At the SevenNet-l3i5 (machine-learned potential) level, an In dopant on a Zn site (In_Zn) in Zn2MgS3 (space group Cm) (on 1 of 10 sublattice sites) shows a ΔE_sub of 0.95 eV.
According to GGA-PBEsol, Ba4SbBr5 (space group C2/m) (remark: without LO-TO splitting) has a highest optical phonon frequency at Γ of 122 cm⁻¹.
According to vdW-DF2, CsH2PO4 (space group Fdd2) (remark: doubtful) has a hole eff. mass (directional harmonic avg.) of 5.186 m_0.
At the r2SCAN+D3(BJ) level, Ti6Si2CF6 (space group P-31m) shows a volume per atom of 13.8 Å3/atom.
At the GGA-PBEsol level, a Si dopant on a Ga site (Si_Ga) in theta-Ga2Cu (space group P4/mmm) (12.5% Si substitution) shows a N(E) within ~0.4 eV of EF of 0.273 states/eV per atom.
At the DFT-LDA level, Al2AgAu2La (space group P-3m1) shows a N(E) within ~0.2 eV of EF of 0.513 states/eV per atom.
At the rev-vdW-DF2 level, Be substituting for Pt in 1T-PtS2 (space group P-3m1) (1 in 9) shows a ΔE_sub of 0.56 eV.
At the MACE-MPA-0 (machine-learned potential) level, ordered CuIn0.5Al0.5SSe (space group C2) shows a volume per atom of 22.0 Å3/atom.
According to r2SCAN+rVV10, Ta4Mg5 (space group I4/mmm) (remark: doubtful: it includes the strain energy of another functional's geometry) has a formation energy of 0.18 eV atom⁻¹.
At the HSE06+D3(BJ) level, a two-dimensional structure of ReTa2S5Se (space group Cm) (thickness 1 layer) (remark: doubtful) shows a work function φ of 6.21 eV.
At the SevenNet-0 (machine-learned potential) level, CuAl3W10Ti2 (space group Fmm2) shows a volume per atom of 15.5 Å3/atom.
According to r²SCAN, Tl3SbAs2Te6 (space group C2/m) has a volume per atom of 32.0 Å3/atom.
According to r²SCAN, Ni3Ru5 (space group P-6m2) has a N(E) within ~0.2 eV of EF of 1.103 states/eV per atom.
According to GGA-PBEsol, a (111) slab of Sn2Cu (space group Fm-3m) (film 11.1 angstroms in thickness) has a surface energy σ of 0.57 J m⁻².
According to GGA-PBEsol, a (0001) slab of Al2Zn2Pd3 (space group R-3m) (film 13.6 angstroms in thickness) has a N(E) within ~0.2 eV of EF of 0.348 states/eV per atom.
At the GGA-PBEsol level, a neutral Pd-site vacancy (V_Pd) in Ni9PdHf2 (space group P4/mmm) (48-atom supercell) (remark: doubtful) shows a net magnetic moment of the simulation cell (spin only) of 6.125 Bohr magnetons.
According to r²SCAN, WSrBa2O6 (space group C2/m) has a formation energy of -3.00 eV atom⁻¹.
At the r²SCAN level, fcc La (space group Fm-3m) shows a calculated energy gap of 0.00 eV. Experimentally, it has a band gap of 0 eV (fcc, a metal, no gap).
According to r²SCAN, W substituting for Au in B11 TiAu (space group P4/nmm) (1 in 16) has a N(E) within ~0.4 eV of EF of 0.635 states/eV per atom.
At the HSE level, a neutral Cu-on-Se antisite defect (Cu_Se) in CrCu4Se4 (space group I-42m) (36-atom supercell) shows a net magnetic moment of the simulation cell (spin only) of 9 Bohr magnetons and a largest atomic spin magnetic moment of 3.382 Bohr magnetons.
According to DFT-LDA, a Sn dopant on a Sb site (Sn_Sb) (site 3 of 3) in AlGa6AsSb6 (space group Imm2) (on 1 of 12 sublattice sites) has a calculated highest occupied to lowest unoccupied eigenvalue gap of 0.000 eV.
According to HSE, a (11-20) slab of ZnCaSi (space group P6_3/mmc) (film 10.4 angstroms in thickness) (remark: doubtful: this k-mesh is coarse for a metal) has a valence band maximum below the vacuum level of 4.15 eV.
At the HSE level, a (11-20) slab of BeNaP (space group P-6m2) (film 9.1 angstroms in thickness) shows an electron affinity of 3.05 eV.
According to SevenNet-0 (machine-learned potential), Sr4In3AuN4 (space group I4mm) has a formation energy of -0.42 eV atom⁻¹.
According to HSE12, an As dopant on a P site (As_P) in Nb5B2P (space group Fmmm) (on 1 of 4 sublattice sites) has a N(E) within ~0.4 eV of EF of 0.187 states/eV per atom.
At the r²SCAN level, Te substituting for Si (site 4 of 5) in 15R-SiC (space group R3m) (1 in 35) shows a ΔE_sub of 7.58 eV.
According to r²SCAN, Mg2ZnCdSSe3 (space group Cm) has a calculated energy gap of 2.11 eV.
According to GGA-PBEsol, a (110) slab of FeRuTaSc (space group F-43m) (film 8.7 angstroms in thickness) has a N(E) within ~0.2 eV of EF of 0.851 states/eV per atom.
According to r²SCAN, GaIn2P2As (space group P-3m1) has a volume per atom of 20.1 Å3/atom.
At the r2SCAN+D3(BJ) level, ordered GaSe0.5S0.5 (space group R3m) shows a volume per atom of 22.9 Å3/atom.
According to r²SCAN, a Sn dopant on a P site (Sn_P) (site 2 of 2) in Al2NP (space group P3m1) (on 1 of 8 sublattice sites) (remark: doubtful) has a ΔE_sub of 3.41 eV.
According to HSE, Ga2Zn2SrBa2 (space group R-3m) has a N(E) within ~0.2 eV of EF of 0.598 states/eV per atom.